According to HSE06 on r2SCAN+rVV10 geometries, perovskite SrTiO3 with 3 Sr replaced by Nd and 3 Ti by Al in a supercell of 8 formula units (a single unstressed quasi-random cell) (remark: not checked against measurements; the frozen 4f shell biases this method) has an E − 0.625 E(perovskite SrTiO3) − 0.375 E(perovskite NdAlO3) of 87.7 meV per formula unit.